Calculated properties

Fe3Mn13 in Amm2, -2.4% biaxial strain parallel to (100) by DFT (r2SCAN) (remark: doubtful: it relaxed to a cell whose proportions differ from the given one's by over 8%) -> magnetic moment 3.5 μ_B/atom
O6RuTi2 in P312, +0.75% biaxial strain parallel to (0001) by hybrid DFT (HSE06) -> magnetic moment 0.2 μ_B/atom